Computed values

With HSE06, we obtain for a defect pair of a carbon antisite on the silicon site and a silicon vacancy defect in 3C-carborundum (3C, q = -1, S = 3/2, approx. Cs point group) (remark: such values missed their lab check; not corrected for spin contamination; values under 150 MHz may be the supercell's) a ZFS parameter D (spin-spin only) of -376 MHz and a magnitude of the spin-spin contribution to the fine-structure parameter E of 103 MHz.